DFT results

DFT (PBEsol) predicts that Mg<sub>2</sub>TiSnO<sub>6</sub> [No. 146] has a static dielectric constant of 14.8.

As measured, unstrained La2O3 (hexagonal, P-3m1) has a static permittivity of 30. DFT (PBEsol) predicts that hexagonal La<sub>2</sub>O<sub>3</sub> ((11-20) biaxial strain, ε = -1.5%) has a static dielectric constant of 24.9.